Computed values

## bare Cu(111), reaction Hf(NMe2)4 → C8H23HfN4* + H* (by C-H scission; Hf(NMe2)4 = tetrakis(dimethylamido)hafnium) at a full inhibitor layer of 1,3-dimethylimidazol-2-ylidene (bound by IMe → C5H7N2* + ½ H2; 3.4 per nm²), 1.48 nm² cell
rev-vdW-DF2//r2SCAN+rVV10 results
remark: not checked against measurements; its electronic state is in doubt; the inhibitors move aside, over an unknown barrier
saddle-point energy relative to the isolated reactants: 1.38 eV
E$_{TS}$ − E$_{IS}$, with the adsorbed state as initial state (IS): 1.99 eV